First-principles data

surface reaction MoCl5(ads) + SiI3(ads) → MoCl4(ads) + SiClI3(ads) on Si-terminated tetragonal MoSi2(112) by optB88-vdW//rev-vdW-DF2 (remark: the same calculation in rev-vdW-DF2 missed its lab check; close to its periodic image, so may depend on the cell's size; a much lower path may exist; only an estimate, as no saddle converged; further bonds break past the saddle) => activation energy relative to the separately adsorbed reactants 1.20 eV
amorphous In-Ga-Zn oxide (In:Ga:Zn = 1:1:2), In atom (with a share of the trapped electrons; neighbours O at 2.07, 2.27, 2.28 and 2.32 Å; nearest metal Zn at 2.56 Å; 1.97 Å from the defect) at an O vacancy holding one H (charge -1; as H on metal; the missing O was bonded to 1 In and 2 Zn; nearest metals Zn at 1.6 Å, Zn at 1.9 Å, In at 2.0 Å, Zn at 3.0 Å and Zn at 3.1 Å) by DFT (r2SCAN) (remark: a learned potential made the glass; it may ionize in a larger cell; metals trap two of the electrons, and in HSE06 such forms are almost never as stable as charge +1) => increase in s-electron count within the atomic sphere relative to the same atom without the defect 0.18
interstitial hydrogen in an m-HfO2(010) stack contacted on both sides by W(110) electrodes, located in the electrode at a distance of 3.8 Å from interface #1, areal concentration 9.4×10¹³ cm⁻² by LAK (remark: one site in one model; only its sign was checked against measurements) => electron injection barrier shift (positive = EWF increase) -0.02 eV
ZrO2 in the tetragonal P42/nmc structure with Be replacing 9.38% of the cations, charge-balanced by vacancies on 4.69% of the O sites, 0 GPa, Zr29Be3O61 quasirandom supercell, single configuration by HSE06 on r2SCAN+rVV10 geometries (remark: not checked against measurements; the tetragonal cell is distorted, and is tetragonal only on average) => theoretical E_gap (counting any defect levels) 5.5 eV
the gas-phase abstraction Co(tmeda)Cl2 + H → Co(CH3N(CH2)CH2CH2N(CH3)CH3)Cl2 + H2, tmeda: tetramethylethylenediamine by ωB97M-V//ωB97X-D3(BJ) (remark: this method missed its lab check on transition metals' reaction enthalpies; spin-contaminated) => ΔH of reaction at 298 K -66.3 kJ mol⁻¹, Gibbs free energy change for the reaction at 100 °C and 1 bar -70.1 kJ mol⁻¹, Gibbs free energy change for the reaction at 200 °C and 1 bar -71.3 kJ mol⁻¹, Gibbs free energy change for the reaction at 300 °C and 1 bar -72.7 kJ mol⁻¹, Gibbs free energy change for the reaction at 400 °C and 1 bar -74.1 kJ mol⁻¹
La2Si2O7 with an amorphous structure, reaction La-O + HF → La-F + H-O of one molecule with one La-O bond, on average for 3 bonds taken as representative by rev-vdW-DF2 on r2SCAN+rVV10 geometries (remark: the same calculation in r2SCAN+rVV10 missed its lab check on reaction energies; a learned potential made the glass; the search is unsure in glasses with a metal; many such bonds gave no path) => energy of reaction from the separated gas molecule and glass, negative when energetically favored -0.54 eV
V_O with added N near the a-Al2O3/a-InGaZnO4 interface, distance from interface 2 into the amorphous Al2O3: 0.4 Å by HISS (remark: one site in one model; not checked against measurements) => nitrogen binding energy (positive when bound, relative to the free atom) for a charge-conserving reaction at q = 0 4.59 eV
gaseous FeO2, name: iron dioxide by binary-encounter-Bethe (BEB) theory on Hartree-Fock orbitals with an ωB97M-V threshold (remark: not checked against measurements; its ionization threshold is unsure; Hartree-Fock's electronic state may differ from DFT's; a ground state's spin is unsure) => peak electron-impact TICS 5.75 Å², incident electron energy at maximum ionization cross section 100 eV
aluminum arsenide, Zn substitutional on Al, charge state -1, free-carrier scattering neglected, defect concentration 1 × 10²⁰ cm⁻³ by PBEsol (partly with r2SCAN force constants) + T-matrix and Boltzmann transport (remark: the same calculation in r2SCAN missed its lab check on dopants that give free carriers; the defect's scattering is probably a little low) => κ_ph at T = 200 K 61.7 W m⁻¹ K⁻¹, κ_ph at T = 400 K 32.3 W m⁻¹ K⁻¹, κ_ph at T = 600 K 21.5 W m⁻¹ K⁻¹
the gas-phase ion-pair formation e⁻ + MoF3Cl3 → MoF2Cl3⁺ + F⁻ + e⁻ by ωB97M-V//ωB97X-D3(BJ) (remark: not checked against measurements) => reaction threshold energy from thermochemistry at 0 K 9.00 eV
the gas-phase reaction GaMe2(NHiPr) → GaHMe2 + HN=CMe2 by CCSD(T)//PBE0-D3(BJ) (remark: not checked against measurements) => single-step enthalpy barrier at 298 K 140.7 kJ mol⁻¹
reaction MoHCp2* → MoCp2* + H* on Si-terminated Mo3Si(110) by rev-vdW-DF2 (remark: this method missed its lab check) => activation energy from the adsorbed reactant 0.51 eV
Au(111) with 0.9 F per nm² on its terrace, etch step *AuF2 + *F → AuF3(g) (the Au is an adatom, and takes F from the terrace), 1.16 nm² cell by r2SCAN+rVV10 (remark: not checked against measurements) => kinetic barrier 0.89 eV, reverse barrier from the adsorbed products 0.13 eV, overall energy barrier, desorption included (largest energy rise from any state to any later state) 3.83 eV
boron nitride (#216), Zn at an interstitial site, chemical potentials referenced to the elemental phases by r2SCAN with HSE06 band edges (remark: a lower state may be missing; not checked against measurements) => defect formation energy at mid-gap 14.60 eV, lowest-formation-energy charge state at midgap 2 e
NH2 adsorbed on Ni/Si-terminated NiSi(111), periodic surface cell of 1.16 square nanometres by RPBE//rev-vdW-DF2 (remark: not checked against measurements; the surface itself rearranges) => ΔE_f per adsorbate at 12.1 nm^-2 vs. NH3(g) and H2(g), mean 0.14 eV
clean Ge(100)-p(2×2) with buckled dimers, surface Ge atom (bonded to 3 Ge, and to F of the adsorbate; 0.5 Å below the adsorbate-free surface's top heavy atom; one of 2 alike) beside reacted F2 (split into 2 × F (on Ge)), surface coverage 0.78 nm⁻² by r2SCAN+rVV10 (remark: other products may be lower) => Ge-Ge bond length (min) 2.46 Å, maximum Ge–Ge bond length 2.53 Å, Ge–F(ads) bond length 1.76 Å